Q: What does r2SCAN+rVV10 give for a gain peak (mostly the C-H stretch of CH3 bonded to N) in the infrared difference spectrum (after less before, reacting groups only, field normal to the surface, 20 cm-1 line width) of the step SiMe2(NMe2)2 → SiMe2(NMe2)* + NMe2* on bare monoclinic HfO2(-111) (1.3 nm² cell) (remark: not checked against measurements; the product may have lower forms)?
A: The infrared intensity gained (per cell, as that of one line of the same height) is 5.5 km/mol.

Q: What does r²SCAN give for vacancy-compensated Be-doped Pca2₁ ZrO2, Be on 3.12% of cation sites and vacancies on 1.56% of O sites ((001) film at -2% biaxial strain, one quasi-random Zr31BeO63 cell, uniform polarization reversal with oxygen crossing the cation planes, through Pbcm) (remark: not checked against measurements)?
A: The switching barrier is 132.9 meV per formula unit, the energy of the reversed state relative to the start, with the dopants left in place is 12.6 meV per formula unit and the spontaneous polarization (half the charge switched along c) is 69.9 μC/cm².

Task: estimate the rev-vdW-DF2 result for the reaction Ni(CO)4* → Ni(CO)3* + CO* on Ni-terminated δ-Ni2Si(100) (axes b < a < c) precovered with 22.9 Ni per nm² (1.05 nm² cell) (remark: this method missed its lab check on clean surfaces' barriers).
Answer: energy of the transition state relative to the gas-phase reactant -2.95 eV

Q: What does transition-state theory on r2SCAN+rVV10 give for the reaction O-AsCl2* + H2O → O-AsCl(OH)* + HCl (co-reactant's ligand exchange; following O-H* + AsCl3 → O-AsCl2* + HCl; the grafted As is bonded to one O of the surface) on (101) surface of α-cristobalite SiO2 with 4.9 Q³ silanols per nm² (1.63 nm² cell) (remark: this method missed its lab check on barriers; a higher saddle may lie on the way; the products lie above the transition state)?
A: The log10 of the rate of crossing the barrier in s⁻¹ (from the gas at 1 Torr, per free site, 100 °C) is -0.7, the log10 of the rate of crossing the barrier in s⁻¹ (from the gas at 1 Torr, per free site, 200 °C) is -0.2, the log10 of the rate of crossing the barrier in s⁻¹ (from the gas at 1 Torr, per free site, 300 °C) is 0.1, the log10 of the rate of crossing the barrier in s⁻¹ (from the gas at 1 Torr, per free site, 400 °C) is 0.4, the log10 of the rate constant of crossing the barrier in s⁻¹ (from the adsorbed state, 100 °C) is 0.2 and the log10 of the rate constant of crossing the barrier in s⁻¹ (from the adsorbed state, 200 °C) is 2.7.

Q: What does r2SCAN molecular dynamics give for the recoil ejection of Cl from the surface of H-passivated Si(111) (initially one H per top-layer Si) with HCl added at a coverage of 3.5 nm⁻² (kick along the outward normal to the Cl atom, which has 1 Cl-Si bond to the surface and is outermost, 1.15 nm² cell at 0 K, one trajectory after a recoil of 4.271 eV)?
A: The gain in potential energy (at 10.65 fs) is 0.50 eV, the gain in potential energy (at 23.34 fs) is 1.29 eV, the gain in potential energy (at 38.74 fs) is 1.92 eV, the gain in potential energy (at 71.74 fs) is 2.58 eV, the gain in potential energy (at 124.54 fs) is 3.04 eV and the gain in potential energy (at 210.34 fs) is 3.10 eV.

Q: What does RPBE ΔSCF on r2SCAN+rVV10 geometries give for a Si atom (in Cl3Si; bonded to 3 Cl, and to Ru of the surface) of the adsorbed product of the step SiCl4 → SiCl3* + Cl* on pristine Ru(0001) (coverage 0.99 per nm²) (remark: its lab check passed, but had no case like this; the product may have lower forms)?
A: The core-level Si 2p3/2 binding energy (from the Fermi level, calibrated to one measured line) is 101.31 eV.

Q: What does PBEsol ΔSCF on r2SCAN+rVV10 geometries give for a C atom (bonded to 3 H and C; one of 3 alike) of intact adsorbed tBuCOOH on pristine Mo(110) (coverage 0.89 per nm²) (remark: not checked against measurements)?
A: The core-level C 1s binding-energy shift (relative to C bonded to 3 H and C in gaseous tBuCOOH, a mean over 3 such atoms, after adding the adsorbate-free surface's work function) is -1.40 eV.

Task: estimate the PBEsol on rescaled r2SCAN geometries result for decohesion at a (111) layer of lanthanum atoms substituting for rhodium in Rh (Fm-3m, cubic) (4.0 La per nm² or 1 per 4 primitive cells of the plane, neutral cell, cut between atomic planes 2.19 Å apart) (remark: the same calculation in r2SCAN missed its lab check; may be of another magnetic state).
Answer: change in the relaxed work of separation per La atom (its segregation energy from the crystal to the new surface, negative if it embrittles) -3.07 eV and relative change in the relaxed work of separation (from the pure crystal's) -40.5 %

Q: What does r2SCAN-D4//ωB97X-D3(BJ) give for the gas-phase dissociative electron attachment e⁻ + As(NHMe)3 → As(NHMe)2 + NHMe⁻ (remark: not checked against measurements)?
A: The thermochemical threshold energy at 0 K is 2.25 eV.

Q: What does PBEsol + Landauer transport give for substitutional Ta on the Al site of the Σ9(221)[1-10] symmetric tilt grain boundary in CsCl-type NiAl (1.35 solute atoms per nm²) (remark: the same calculation in r2SCAN missed its lab check on pure metals' clean boundaries; a lower structure may exist; may not be converged)?
A: The specific resistance added to the clean boundary's is 0.050 fΩ m², the specific resistance is 1.11 fΩ m², the mean electron reflection probability is 54.2 % and the Landauer conductance per area is 0.4870 ×10¹⁵ S/m².

Task: estimate the RPBE//r2SCAN+rVV10 result for the etch step XeF2(g) → F (on 1 Pt) + XeF (on 1 Pt) (XeF2 breaking its Xe-F bond) on bare Pt(111) (1.07 nm² cell) (remark: not checked against measurements; its electronic state is in doubt).
Answer: adsorption energy before reaction (negative if bound) 0.24 eV and reaction energy (from the separated reactants to the product) -0.44 eV

Task: estimate the RPBE on r2SCAN geometries result for Nb migration by the interstitial mechanism in TiSi (Pnma) (axes b < c < a) (remark: not checked against measurements).
Answer: energy of the true interstitial above the lowest form, where it takes a host atom's site 0.77 eV

Task: estimate the r²SCAN result for the Li_i–Mg_Ga pair in GaAs (charge 0, atom: As with 3 Ga at 2.45 to 2.46 Å, 1 Li at 2.48 Å and 1 Mg at 2.60 Å, 2.5 Å from the defect).
Answer: Bader charge of As (ground state) -1.08 e and change in the Bader charge of As (from the perfect crystal) -0.41 e

Task: estimate the rev-vdW-DF2 result for Si(CH3)3* → Si(CH3)2* + CH3* on the Al/Cu-terminated θ-CuAl2(101) surface (remark: this method missed its lab check).
Answer: activation barrier from the adsorbed reactant 0.73 eV

Q: What does r²SCAN give for decohesion at a (111) layer of gallium atoms substituting for iridium in Ir (Fm-3m, cubic) (3.91 Ga per nm² or 1 per 4 primitive cells of the plane, neutral cell, cut between atomic planes 2.22 Å apart)?
A: The traction (at a rigid opening of 0.25 Å) is 34.1 GPa, the traction (at a rigid opening of 0.45 Å) is 39.3 GPa, the traction (at a rigid opening of 0.65 Å) is 36.2 GPa, the traction (at a rigid opening of 0.9 Å) is 28.4 GPa, the traction (at a rigid opening of 1.4 Å) is 14.6 GPa and the traction (at a rigid opening of 2.2 Å) is 4.23 GPa.

Q: What does r²SCAN give for an O atom (bonded to 3 Ga; 3.24 Å from the defect) at an O vacancy holding two H (charge 0; as two H on metals; the missing O was bonded to 3 Ga; nearest metals Ga at 1.7 Å, Ga at 2.1 Å, Ga at 2.9 Å, Ga at 3.2 Å and Ga at 3.5 Å) in Ga2O3 (amorphous) (remark: such values missed their lab check; a learned potential made the glass)?
A: The quadrupole coupling C_Q of ¹⁷O is 5.54 MHz and the field-gradient asymmetry η is 0.13.

Q: What does r²SCAN give for an O atom (bonded to 2 In, 1 Ga and 1 Zn at 1.97 to 2.19 Å) in a-In–Ga–Zn–O with cation ratio In:Ga:Zn = 3:2:1 (defect-free, quenched sample 6) (remark: such values missed their lab check; a learned potential made the glass)?
A: The quadrupole coupling C_Q of ¹⁷O is 1.79 MHz and the field-gradient asymmetry η is 0.57.

Q: What does r2SCAN+rVV10 give for the reaction Ge2H5* → GeH2* + GeH3* (decomposition of an adsorbed fragment; the group's GeH3 moves to a surface Si atom that is three or more bonds from its site, and its Ge atom bonds to a surface Ge atom that is two bonds from its site) at the two atoms of one dimer (Si-Ge2H5 and Si-H) on otherwise clean Si0.5Ge0.5(001)-2×1, strained to the lattice of Si (−2.0%) (2.36 nm² cell) (remark: not checked against measurements; a bare dimer is flat rather than buckled in some state; one random arrangement of the alloy; the surface rearranged as it relaxed)?
A: The reaction energy (to the product, at the best site found) is -0.68 eV.

Q: What does harmonic transition-state theory on rev-vdW-DF2 give for the surface reaction SiH3N(CH3)2(ads) → SiH2N(CH3)2(ads) + H(ads) on Ni/Si-terminated NiSi(111) initially covered with N(CH3)2 at 3.5 per nm² (1.16 nm² cell) (remark: this method missed its lab check on clean surfaces' barriers; the barrier may be far too high, as the path may not begin at the reactant's lowest pose; getting through the layer probably has a higher barrier; may be too fast, as any rise to the separated fragments isn't counted)?
A: The log10 of the reaction probability per collision from the gas (300 °C, if the layer doesn't block it) is -6.6.

Task: estimate the ωB97M-V/C-PCM//B3LYP-D4 result for the aqueous cleavage of the Si-O bond of Si(OH)3-OB(OH)2 (a cluster model of borosilicate glass) by HO2⁻ (keeping its O-O bond) (3 further explicit waters, etchant at 1 mol/L, associative path) (remark: this method missed its lab check).
Answer: Gibbs energy of the reactant complex relative to the separated reactants (25 °C) -26.9 kJ/mol, Gibbs energy of the first transition state relative to the separated reactants (Si-O forms, 25 °C) 3.9 kJ/mol, Gibbs energy of the intermediate relative to the separated reactants (adduct, 25 °C) -16.8 kJ/mol, Gibbs energy of the second transition state relative to the separated reactants (Si-O breaks and H transfer, 25 °C) 20.6 kJ/mol and Gibbs energy of the product complex relative to the separated reactants (25 °C) -5.8 kJ/mol

Task: estimate the G0W0@ωB97X-D3(BJ)//ωB97X-D3(BJ) result for gaseous CoCp(PF3) (name: (cyclopentadienyl)(trifluorophosphine)cobalt) (remark: not checked against measurements).
Answer: binding energy of occupied level 7 (counted from the highest, with levels of like energy grouped) 9.1 eV, binding energy of occupied level 8 (counted from the highest, with levels of like energy grouped) 9.2 eV, binding energy of occupied level 9 (counted from the highest, with levels of like energy grouped) 9.5 eV, binding energy of occupied level 10 (counted from the highest, with levels of like energy grouped) 9.8 eV, binding energy of occupied level 11 (counted from the highest, with levels of like energy grouped) 10.4 eV and binding energy of occupied level 12 (counted from the highest, with levels of like energy grouped) 10.7 eV

Q: What does HSE06 on r2SCAN+rVV10 geometries give for w-ZnO with 8.33% Ga and 4.17% compensating vacancies on the cation sublattice (stress-free, one quasi-random Zn42Ga4O48 cell, uniform polarization reversal through the layered hexagonal structure)?
A: The theoretical band gap (at the transition state) is 2.6 eV.

Task: estimate the transition-state theory on HSE06//r2SCAN+rVV10 with r2SCAN+rVV10's prefactor result for a single V adatom on bare AlN(10-10) (remark: the same calculation in r2SCAN+rVV10 missed its lab check on barriers; assumes that the spin changes freely along the path; the prefactor is assumed, and may be tenfold off).
Answer: rate per path of hopping in the easiest direction (25 °C) 1.9e+06 s⁻¹, rate per path of hopping in the easiest direction (100 °C) 4.8e+07 s⁻¹, rate per path of hopping in the easiest direction (250 °C) 1.9e+09 s⁻¹ and rate per path of hopping in the easiest direction (400 °C) 1.4e+10 s⁻¹

Q: What does RPBE on r2SCAN geometries give for the point defect Ir_Ti in Ti5Si3 (P63/mcm, hexagonal) (the lowest of the inequivalent sites) (remark: not checked against measurements)?
A: The solution energy (against bulk Ir and bulk Ti) is 0.01 eV.

Q: What does DD-PBE0 on HSE06 geometries give for the point defect Ni_Sn in rutile SnO2 (P42/mnm, tetragonal) (charge -2, spin 1, about D2h symmetry, nucleus: Sn with 6 O at 2.01 to 2.10 Å, 3.14 Å from the atom with the most spin, mean of 2 alike)?
A: The net spin on the atom (in its Voronoi cell) is 0.001 electrons.

Q: What does r²SCAN give for the V_P–Zn_Ga pair in GaP (charge 0, atom: P with 1 Zn at 2.29 Å and 3 Ga at 2.34 to 2.36 Å, 2.3 Å from the defect) (remark: the vacancy's electrons may be shared out unevenly)?
A: The Bader charge of P (ground state) is -0.81 e and the change in the Bader charge of P (from the perfect crystal) is -0.01 e.

Q: What does rev-vdW-DF2 give for a SnS2-supported ZrSSe layer (S-Zr-Se bottom to top) in the registry halfway between AbC AcB and AbC BaC (sites lettered from the bottom, anions in capitals, strained to a common lattice) (remark: not checked against measurements; sensitive to the choice of valence shells)?
A: The energy relative to AbC AcB stacking is 6.74 meV per unit cell and the interlayer spacing between the facing atomic planes is 3.068 Å.

Task: estimate the r²SCAN result for the point defect Fe_Ti in anatase (TiO2) (net spin 4 μB at charge 0 and 5 μB at charge -1) (remark: such energies were too low in their lab check).
Answer: vertical emission energy if radiative (electron capture at charge 0) 0.43 eV and vertical photoionization energy (electron release from charge -1) 2.47 eV

Q: What does r2SCAN+rVV10 give for Sr-Mo co-doped m-HfO2 (P21/c), 3.12 cat% Sr and 3.12 cat% Mo (stress-free, one quasi-random Hf30SrMoO64 cell) (remark: not checked against measurements)?
A: The energy relative to the polar Pca21 phase is -34.0 meV per formula unit.

Task: estimate the optB88-vdW//rev-vdW-DF2 result for the surface reaction SiICH3(a) → CH3(a) + SiI(a) on ZrSi2(021) terminated by Si (cell with c < a < b) (remark: not checked against measurements).
Answer: reaction energy (each species adsorbed separately) -0.49 eV

Q: What does HISS give for interstitial H near the Si4O5N2/Si(001) interface (0.0 Å into the amorphous Si4O5N2 from interface 1, bonded to 1 Si at charge +1, bonded to 1 Si at charge -1) (remark: one site in one model; includes a wider rearrangement of the stack; its rebonding leaves an atom further out short of a bond; the same calculation in HSE06 missed its lab check)?
A: The transition level above valence band of Si (+1/0) is 0.58 eV.

Task: estimate the ωB97M-V with measured sublimation enthalpies result for the reaction W((CH3)3CN)2(N(CH3)2)2(g) + BH3(g) → W(s) + BH2N(CH3)2(g) + HN(CH3)2(g) + 3 C2H4(g) + 2 HCN(g) + 2 H2(g) (remark: this method missed its lab check).
Answer: reaction enthalpy at 298 K 3.91 eV